First-principles data

aqueous Cd–Se oxidation reaction between Br2 and the Cd(OH)(H2O)2–SeH molecular cluster model of CdSe, stepwise oxidative pathway, 1 M etchant, 3 added explicit waters
functional: r2SCAN-D4/SMD//B3LYP-D4
remark: this method missed its lab check; the vibrations don't confirm a saddle; includes the metal's uptake of water; the metal may hold too few waters
Gibbs energy of the fifth transition state relative to the separated reactants (Cd-Se breaks, 25 °C): -113.5 kJ/mol

bond-cleaving attack of HF, accompanied by H3PO4, on the Si–N bond of the Si3N4 cluster model Si(NH2)3-N(SiH3)2 in water, associative route in 1 M pre-associated etchant with 3 extra explicit solvent waters
functional: r2SCAN-D4/SMD//B3LYP-D4
remark: this method missed its lab check; no saddle was found, so a constrained structure stands in for it
Gibbs energy of the fifth transition state relative to the separated reactants (Si-O forms, 25 °C): -46.7 kJ/mol